Computed values

Fm-3m LiI(100) on Pnma SrCaSn(001); r²SCAN+rVV10; interface separation energy: 0.540 J/m2; shortest distance across the interface: 2.68 Å; interface dipole: -0.343 eV
Tl2Ge2O7 (space group No. 92); DFT (r2SCAN); incompressibility: 139 GPa
ZnGa2GeP4 (space group I-42m); DFT (r2SCAN); net magnetization: 0.00 μB/atom
cubic C(100) with a hexagonal LaGa2(0001) overlayer, lattice match 4; r²SCAN+rVV10 (remark: this method failed a lab check: work of separation); interface separation energy: 3.26 J/m2